Computed values

HSE06 hybrid DFT predicts that interstitial H near the interface of nitrided SiO2 on Si0.75Ge0.25(110) strained to Si (0.5 Å into the amorphous SiO2 from interface 1, bonded to 1 N at charge +1, bonded to 1 Si at charge -1) (remark: one site in one model; shallow levels aren't counted) has a stable charge from the valence band maximum to the conduction band minimum of Si₀.₇₅Ge₀.₂₅ of 1 e. TASK gives Sn on Si's site near the interface of pseudomorphic Si0.75Ge0.25 on Si(001) (2.1-Å depth into Si₀.₇₅Ge₀.₂₅ relative to interface 1, bonded to 4 Si atoms) (remark: one site in one model; shallow levels aren't counted) a stable charge from the valence band maximum to the conduction band minimum of Si₀.₇₅Ge₀.₂₅ of 0.00 e. r2SCAN meta-GGA predicts that P at the Si site with added H near the interface of a HfO₂/SiO₂ bilayer on Si₀.₇₅Ge₀.₂₅(001) strained to match Si (interface 1 (upper (001) face of Si₀.₇₅Ge₀.₂₅ under SiO₂), 2.1 Å into Si₀.₇₅Ge₀.₂₅) (remark: one site in one model; shallow levels aren't counted; includes a wider rearrangement of the stack) has a stable charge from the valence band maximum to the conduction band minimum of Si₀.₇₅Ge₀.₂₅ of 0.00 e.